Computed values

PdAlO2 in R-3m, spin-orbit: if heavy / DFT-r2SCAN / minimum over directions of the phonon-limited resistivity ρ at room temperature (r2SCAN, with SOC correction if any): 2.74 μΩ-cm / ratio of worst-direction to best-direction resistivity in r2SCAN, after any SOC correction: 21.78 / ρph(77 K) from Ziman's formula (r2SCAN, with any SOC correction): 0.52 μΩ-cm / phonon-limited (1/ρ)(dρ/dT) at room temperature: 0.423 % per K / electron Drude lifetime τD at room temperature from r2SCAN, with spin–orbit correction if any: 74.4 fs / bare plasma frequency from the r2SCAN functional, after any correction for spin-orbit effects: 4.04 eV
GaZnLi2 in F-43m, #216, spin-orbit: if heavy / DFT-r2SCAN / minimum over directions of the phonon-limited resistivity ρ at room temperature (r2SCAN, with SOC correction if any): 7.06 μΩ-cm / ratio of worst-direction to best-direction resistivity in r2SCAN, after any SOC correction: 1.00 / ρph(77 K) from Ziman's formula (r2SCAN, with any SOC correction): 0.98 μΩ-cm / d ln ρe-ph/dT at room temperature (r2SCAN, SOC-corrected where applicable): 0.382 % per K / electron Drude lifetime τD at room temperature from r2SCAN, with spin–orbit correction if any: 12.7 fs / bare plasma frequency from the r2SCAN functional, after any correction for spin-orbit effects: 7.39 eV
CoNiBe2 in P4/mmm / DFT-r2SCAN / minimum over directions of the phonon-limited resistivity ρ at room temperature (r2SCAN, with SOC correction if any): 5.79 μΩ-cm
Zr3B4Se in P-6m2, #187, spin-orbit: if heavy / DFT-r2SCAN / minimum over directions of the phonon-limited resistivity ρ at room temperature (r2SCAN, with SOC correction if any): 10.48 μΩ-cm / ratio of worst-direction to best-direction resistivity in r2SCAN, after any SOC correction: 1.58 / ρph(77 K) from Ziman's formula (r2SCAN, with any SOC correction): 0.85 μΩ-cm / d ln ρe-ph/dT at room temperature (r2SCAN, SOC-corrected where applicable): 0.460 % per K / electron momentum relaxation time at room temperature (Drude model): 38.5 fs / ħω_p (r²SCAN): 3.26 eV
ScTiB4 in P6/mmm, spin-orbit: if heavy / DFT-r2SCAN / minimum over directions of the phonon-limited resistivity ρ at room temperature (r2SCAN, with SOC correction if any): 6.75 μΩ-cm / ratio of worst-direction to best-direction resistivity in r2SCAN, after any SOC correction: 1.18 / ρph(77 K) from Ziman's formula (r2SCAN, with any SOC correction): 0.16 μΩ-cm / d ln ρe-ph/dT at room temperature (r2SCAN, SOC-corrected where applicable): 0.561 % per K / electron Drude lifetime τD at room temperature from r2SCAN, with spin–orbit correction if any: 24.2 fs / bare plasma frequency from the r2SCAN functional, after any correction for spin-orbit effects: 5.33 eV
Zr2B2N in R-3m, #166, spin-orbit: if heavy / DFT-r2SCAN / minimum over directions of the phonon-limited resistivity ρ at room temperature (r2SCAN, with SOC correction if any): 12.08 μΩ-cm / ratio of worst-direction to best-direction resistivity in r2SCAN, after any SOC correction: 1.06 / ρph(77 K) from Ziman's formula (r2SCAN, with any SOC correction): 0.82 μΩ-cm / d ln ρe-ph/dT at room temperature (r2SCAN, SOC-corrected where applicable): 0.470 % per K / electron Drude lifetime τD at room temperature from r2SCAN, with spin–orbit correction if any: 11.3 fs / bare plasma frequency from the r2SCAN functional, after any correction for spin-orbit effects: 5.88 eV
AlB2-type zirconium diboride, spin-orbit: if heavy / DFT-r2SCAN / minimum over directions of the phonon-limited resistivity ρ at room temperature (r2SCAN, with SOC correction if any): 4.84 μΩ-cm / ratio of worst-direction to best-direction resistivity in r2SCAN, after any SOC correction: 1.23 / ρph(77 K) from Ziman's formula (r2SCAN, with any SOC correction): 0.25 μΩ-cm / phonon-limited (1/ρ)(dρ/dT) at room temperature: 0.518 % per K / electron Drude lifetime τD at room temperature from r2SCAN, with spin–orbit correction if any: 46.1 fs / bare plasma frequency from the r2SCAN functional, after any correction for spin-orbit effects: 4.54 eV
In2Ni3Se2 shandite, spin-orbit: if heavy / DFT-r2SCAN / minimum over directions of the phonon-limited resistivity ρ at room temperature (r2SCAN, with SOC correction if any): 31.12 μΩ-cm / ratio of worst-direction to best-direction resistivity in r2SCAN, after any SOC correction: 1.85 / ρph(77 K) from Ziman's formula (r2SCAN, with any SOC correction): 6.58 μΩ-cm / d ln ρe-ph/dT at room temperature (r2SCAN, SOC-corrected where applicable): 0.357 % per K / electron Drude lifetime τD at room temperature from r2SCAN, with spin–orbit correction if any: 13.2 fs / ħω_p (r²SCAN): 3.18 eV
ZnTi4C3 in P63/mmc, #194, spin-orbit: if heavy / DFT-r2SCAN / minimum over directions of the phonon-limited resistivity ρ at room temperature (r2SCAN, with SOC correction if any): 17.63 μΩ-cm / ratio of worst-direction to best-direction resistivity in r2SCAN, after any SOC correction: 3.90 / ρph(77 K) from Ziman's formula (r2SCAN, with any SOC correction): 3.62 μΩ-cm / d ln ρe-ph/dT at room temperature (r2SCAN, SOC-corrected where applicable): 0.403 % per K / electron Drude lifetime τD at room temperature from r2SCAN, with spin–orbit correction if any: 19.8 fs / bare plasma frequency from the r2SCAN functional, after any correction for spin-orbit effects: 3.25 eV
Nb2CH in P-3m1, #164, spin-orbit: if heavy / DFT-r2SCAN / minimum over directions of the phonon-limited resistivity ρ at room temperature (r2SCAN, with SOC correction if any): 11.01 μΩ-cm / ratio of worst-direction to best-direction resistivity in r2SCAN, after any SOC correction: 1.25 / ρph(77 K) from Ziman's formula (r2SCAN, with any SOC correction): 1.06 μΩ-cm / d ln ρe-ph/dT at room temperature (r2SCAN, SOC-corrected where applicable): 0.452 % per K / electron Drude lifetime τD at room temperature from r2SCAN, with spin–orbit correction if any: 12.0 fs / bare plasma frequency from the r2SCAN functional, after any correction for spin-orbit effects: 5.68 eV
β-molybdenum digermanide, spin-orbit: if heavy / DFT-r2SCAN / minimum over directions of the phonon-limited resistivity ρ at room temperature (r2SCAN, with SOC correction if any): 19.92 μΩ-cm / ratio of worst-direction to best-direction resistivity in r2SCAN, after any SOC correction: 1.66 / ρph(77 K) from Ziman's formula (r2SCAN, with any SOC correction): 2.87 μΩ-cm / d ln ρe-ph/dT at room temperature (r2SCAN, SOC-corrected where applicable): 0.384 % per K / electron Drude lifetime τD at room temperature from r2SCAN, with spin–orbit correction if any: 38.6 fs / bare plasma frequency from the r2SCAN functional, after any correction for spin-orbit effects: 2.16 eV
ScNa7Se2 in R-3m, #166, spin-orbit: if heavy / DFT-r2SCAN / minimum over directions of the phonon-limited resistivity ρ at room temperature (r2SCAN, with SOC correction if any): 6.92 μΩ-cm / ratio of worst-direction to best-direction resistivity in r2SCAN, after any SOC correction: 29.89 / ρph(77 K) from Ziman's formula (r2SCAN, with any SOC correction): 1.89 μΩ-cm / d ln ρe-ph/dT at room temperature (r2SCAN, SOC-corrected where applicable): 0.351 % per K / electron Drude lifetime τD at room temperature from r2SCAN, with spin–orbit correction if any: 33.8 fs / bare plasma frequency from the r2SCAN functional, after any correction for spin-orbit effects: 3.77 eV
SiB4As3 in I-42m, #121, spin-orbit: if heavy / DFT-r2SCAN / minimum over directions of the phonon-limited resistivity ρ at room temperature (r2SCAN, with SOC correction if any): 12.32 μΩ-cm / ratio of worst-direction to best-direction resistivity in r2SCAN, after any SOC correction: 1.01 / Ziman resistivity ρe-ph at T = 77 K: 0.73 μΩ-cm / d ln ρe-ph/dT at room temperature (r2SCAN, SOC-corrected where applicable): 0.567 % per K / electron Drude lifetime τD at room temperature from r2SCAN, with spin–orbit correction if any: 16.0 fs / bare plasma frequency from the r2SCAN functional, after any correction for spin-orbit effects: 4.97 eV
Ga2Nb5Si in I4/mcm, #140, spin-orbit: if heavy / DFT-r2SCAN / minimum over directions of the phonon-limited resistivity ρ at room temperature (r2SCAN, with SOC correction if any): 38.76 μΩ-cm / ratio of worst-direction to best-direction resistivity in r2SCAN, after any SOC correction: 1.28 / ρph(77 K) from Ziman's formula (r2SCAN, with any SOC correction): 5.76 μΩ-cm / d ln ρe-ph/dT at room temperature (r2SCAN, SOC-corrected where applicable): 0.370 % per K / electron Drude lifetime τD at room temperature from r2SCAN, with spin–orbit correction if any: 11.0 fs / bare plasma frequency from the r2SCAN functional, after any correction for spin-orbit effects: 3.27 eV
BeSc3B5 in P-62m, #189, spin-orbit: if heavy / DFT-r2SCAN / minimum over directions of the phonon-limited resistivity ρ at room temperature (r2SCAN, with SOC correction if any): 12.63 μΩ-cm / ratio of worst-direction to best-direction resistivity in r2SCAN, after any SOC correction: 1.15 / ρph(77 K) from Ziman's formula (r2SCAN, with any SOC correction): 0.47 μΩ-cm / phonon-limited (1/ρ)(dρ/dT) at room temperature: 0.534 % per K / electron Drude lifetime τD at room temperature from r2SCAN, with spin–orbit correction if any: 16.6 fs / bare plasma frequency from the r2SCAN functional, after any correction for spin-orbit effects: 4.61 eV
Sc3H2S2 in R-3m, #166, spin-orbit: if heavy / DFT-r2SCAN / minimum over directions of the phonon-limited resistivity ρ at room temperature (r2SCAN, with SOC correction if any): 26.10 μΩ-cm / ratio of worst-direction to best-direction resistivity in r2SCAN, after any SOC correction: 1.89 / ρph(77 K) from Ziman's formula (r2SCAN, with any SOC correction): 2.89 μΩ-cm / phonon-limited (1/ρ)(dρ/dT) at room temperature: 0.406 % per K / electron Drude lifetime τD at room temperature from r2SCAN, with spin–orbit correction if any: 14.2 fs / bare plasma frequency from the r2SCAN functional, after any correction for spin-orbit effects: 3.34 eV
Co2YSi2 in I4/mmm, #139, spin-orbit: if heavy / DFT-r2SCAN / minimum over directions of the phonon-limited resistivity ρ at room temperature (r2SCAN, with SOC correction if any): 7.93 μΩ-cm / ratio of worst-direction to best-direction resistivity in r2SCAN, after any SOC correction: 2.08 / ρph(77 K) from Ziman's formula (r2SCAN, with any SOC correction): 1.20 μΩ-cm / d ln ρe-ph/dT at room temperature (r2SCAN, SOC-corrected where applicable): 0.404 % per K / electron Drude lifetime τD at room temperature from r2SCAN, with spin–orbit correction if any: 24.1 fs / bare plasma frequency from the r2SCAN functional, after any correction for spin-orbit effects: 4.09 eV
NaCa2C6S2 in R3m, spin-orbit: if heavy / DFT-r2SCAN / minimum over directions of the phonon-limited resistivity ρ at room temperature (r2SCAN, with SOC correction if any): 6.82 μΩ-cm / ratio of worst-direction to best-direction resistivity in r2SCAN, after any SOC correction: 544.88 / ρph(77 K) from Ziman's formula (r2SCAN, with any SOC correction): 0.69 μΩ-cm / d ln ρe-ph/dT at room temperature (r2SCAN, SOC-corrected where applicable): 0.685 % per K / electron Drude lifetime τD at room temperature from r2SCAN, with spin–orbit correction if any: 40.5 fs / bare plasma frequency from the r2SCAN functional, after any correction for spin-orbit effects: 3.44 eV
Zr2CN in P63/mmc, #194, spin-orbit: if heavy / DFT-r2SCAN / minimum over directions of the phonon-limited resistivity ρ at room temperature (r2SCAN, with SOC correction if any): 19.56 μΩ-cm / ratio of worst-direction to best-direction resistivity in r2SCAN, after any SOC correction: 1.38 / ρph(77 K) from Ziman's formula (r2SCAN, with any SOC correction): 1.47 μΩ-cm / d ln ρe-ph/dT at room temperature (r2SCAN, SOC-corrected where applicable): 0.478 % per K / electron Drude lifetime τD at room temperature from r2SCAN, with spin–orbit correction if any: 17.1 fs / bare plasma frequency from the r2SCAN functional, after any correction for spin-orbit effects: 3.46 eV
ScYCa4N4 in P-3m1, #164, spin-orbit: if heavy / DFT-r2SCAN / minimum over directions of the phonon-limited resistivity ρ at room temperature (r2SCAN, with SOC correction if any): 5.24 μΩ-cm / ratio of worst-direction to best-direction resistivity in r2SCAN, after any SOC correction: 110.43 / ρph(77 K) from Ziman's formula (r2SCAN, with any SOC correction): 0.61 μΩ-cm / d ln ρe-ph/dT at room temperature (r2SCAN, SOC-corrected where applicable): 0.426 % per K / electron Drude lifetime τD at room temperature from r2SCAN, with spin–orbit correction if any: 102.6 fs / bare plasma frequency from the r2SCAN functional, after any correction for spin-orbit effects: 2.47 eV
AlSc3B8 in P6/mmm, #191, spin-orbit: if heavy / DFT-r2SCAN / minimum over directions of the phonon-limited resistivity ρ at room temperature (r2SCAN, with SOC correction if any): 15.15 μΩ-cm / ratio of worst-direction to best-direction resistivity in r2SCAN, after any SOC correction: 1.17 / ρph(77 K) from Ziman's formula (r2SCAN, with any SOC correction): 0.55 μΩ-cm / phonon-limited (1/ρ)(dρ/dT) at room temperature: 0.539 % per K / electron Drude lifetime τD at room temperature from r2SCAN, with spin–orbit correction if any: 16.8 fs / bare plasma frequency from the r2SCAN functional, after any correction for spin-orbit effects: 4.16 eV
inverse perovskite AlSc3N, spin-orbit: if heavy / DFT-r2SCAN / minimum over directions of the phonon-limited resistivity ρ at room temperature (r2SCAN, with SOC correction if any): 22.53 μΩ-cm / ratio of worst-direction to best-direction resistivity in r2SCAN, after any SOC correction: 1.00 / Ziman resistivity ρe-ph at T = 77 K: 1.73 μΩ-cm / d ln ρe-ph/dT at room temperature (r2SCAN, SOC-corrected where applicable): 0.418 % per K / electron Drude lifetime τD at room temperature from r2SCAN, with spin–orbit correction if any: 22.6 fs / bare plasma frequency from the r2SCAN functional, after any correction for spin-orbit effects: 3.10 eV
Al3CuSe in R-3m, #166, spin-orbit: if heavy / DFT-r2SCAN / minimum over directions of the phonon-limited resistivity ρ at room temperature (r2SCAN, with SOC correction if any): 48.70 μΩ-cm / ratio of worst-direction to best-direction resistivity in r2SCAN, after any SOC correction: 21.61 / ρph(77 K) from Ziman's formula (r2SCAN, with any SOC correction): 12.39 μΩ-cm / d ln ρe-ph/dT at room temperature (r2SCAN, SOC-corrected where applicable): 0.363 % per K / electron Drude lifetime τD at room temperature from r2SCAN, with spin–orbit correction if any: 12.8 fs / bare plasma frequency from the r2SCAN functional, after any correction for spin-orbit effects: 2.31 eV
Sc4As3Se in Pm-3m, #221, spin-orbit: if heavy / DFT-r2SCAN / minimum over directions of the phonon-limited resistivity ρ at room temperature (r2SCAN, with SOC correction if any): 18.18 μΩ-cm / ratio of worst-direction to best-direction resistivity in r2SCAN, after any SOC correction: 1.00 / Ziman resistivity ρe-ph at T = 77 K: 1.84 μΩ-cm / d ln ρe-ph/dT at room temperature (r2SCAN, SOC-corrected where applicable): 0.386 % per K / electron Drude lifetime τD at room temperature from r2SCAN, with spin–orbit correction if any: 19.8 fs / bare plasma frequency from the r2SCAN functional, after any correction for spin-orbit effects: 3.69 eV
AlGa2Nb in I4/mmm, #139 / DFT-r2SCAN / minimum over directions of the phonon-limited resistivity ρ at room temperature (r2SCAN, with SOC correction if any): 15.40 μΩ-cm
Ru3MoSi4 in R3, #146, spin-orbit: if heavy / DFT-r2SCAN / minimum over directions of the phonon-limited resistivity ρ at room temperature (r2SCAN, with SOC correction if any): 102.71 μΩ-cm / ratio of worst-direction to best-direction resistivity in r2SCAN, after any SOC correction: 1.10 / ρph(77 K) from Ziman's formula (r2SCAN, with any SOC correction): 14.32 μΩ-cm / d ln ρe-ph/dT at room temperature (r2SCAN, SOC-corrected where applicable): 0.380 % per K / electron Drude lifetime τD at room temperature from r2SCAN, with spin–orbit correction if any: 7.6 fs / bare plasma frequency from the r2SCAN functional, after any correction for spin-orbit effects: 2.42 eV
GaCa3N in Pm-3m, #221, spin-orbit: if heavy / DFT-r2SCAN / minimum over directions of the phonon-limited resistivity ρ at room temperature (r2SCAN, with SOC correction if any): 37.01 μΩ-cm / ratio of worst-direction to best-direction resistivity in r2SCAN, after any SOC correction: 1.00 / ρph(77 K) from Ziman's formula (r2SCAN, with any SOC correction): 6.90 μΩ-cm / d ln ρe-ph/dT at room temperature (r2SCAN, SOC-corrected where applicable): 0.356 % per K / electron Drude lifetime τD at room temperature from r2SCAN, with spin–orbit correction if any: 9.9 fs / bare plasma frequency from the r2SCAN functional, after any correction for spin-orbit effects: 3.65 eV
ScNa4As in P4/nmm, #129, spin-orbit: if heavy / DFT-r2SCAN / minimum over directions of the phonon-limited resistivity ρ at room temperature (r2SCAN, with SOC correction if any): 9.44 μΩ-cm / ratio of worst-direction to best-direction resistivity in r2SCAN, after any SOC correction: 31.44 / ρph(77 K) from Ziman's formula (r2SCAN, with any SOC correction): 2.69 μΩ-cm / d ln ρe-ph/dT at room temperature (r2SCAN, SOC-corrected where applicable): 0.350 % per K / electron momentum relaxation time at room temperature (Drude model): 24.2 fs / ħω_p (r²SCAN): 3.81 eV
Ti5Si3B in P63/mcm, #193, spin-orbit: if heavy / DFT-r2SCAN / minimum over directions of the phonon-limited resistivity ρ at room temperature (r2SCAN, with SOC correction if any): 47.33 μΩ-cm / ratio of worst-direction to best-direction resistivity in r2SCAN, after any SOC correction: 2.50 / ρph(77 K) from Ziman's formula (r2SCAN, with any SOC correction): 9.55 μΩ-cm / d ln ρe-ph/dT at room temperature (r2SCAN, SOC-corrected where applicable): 0.393 % per K / electron Drude lifetime τD at room temperature from r2SCAN, with spin–orbit correction if any: 6.8 fs / bare plasma frequency from the r2SCAN functional, after any correction for spin-orbit effects: 3.03 eV
Sc4As3S in Cmmm, #65 / DFT-r2SCAN / minimum over directions of the phonon-limited resistivity ρ at room temperature (r2SCAN, with SOC correction if any): 16.15 μΩ-cm
In2PS in I41/amd, spin-orbit: if heavy / DFT-r2SCAN / minimum over directions of the phonon-limited resistivity ρ at room temperature (r2SCAN, with SOC correction if any): 12.61 μΩ-cm / ratio of worst-direction to best-direction resistivity in r2SCAN, after any SOC correction: 1.32 / ρph(77 K) from Ziman's formula (r2SCAN, with any SOC correction): 1.73 μΩ-cm / d ln ρe-ph/dT at room temperature (r2SCAN, SOC-corrected where applicable): 0.375 % per K / electron Drude lifetime τD at room temperature from r2SCAN, with spin–orbit correction if any: 10.4 fs / bare plasma frequency from the r2SCAN functional, after any correction for spin-orbit effects: 5.86 eV
ScRh2In in I4/mmm / DFT-r2SCAN / minimum over directions of the phonon-limited resistivity ρ at room temperature (r2SCAN, with SOC correction if any): 12.46 μΩ-cm